First-principles data

With PBE0, we obtain for C3 Cd2 Mg1 N6 [#12] (remark: doubtful: it includes the strain energy of another functional's geometry) a mixing enthalpy with respect to R-3m MgCN2 and R-3m CdCN2 of 4.194 meV atom⁻¹.